| crystal | space group | theory | a-axis lattice constant [Å] | cell length c [Å] |
|---|---|---|---|---|
| CdHgSe₂ | #115 | GGA-PBEsol | 4.327 | 6.101 |